Compound  Space group  Functional  Remark  ΔE_mix vs. C2/m WTiSn2S8 and C2/m WTiZr2S8 [meV/atom]
WTiZrSnS8  P-1  HSEsol  doubtful: the cell and its end members may not have kept one structure  -1.981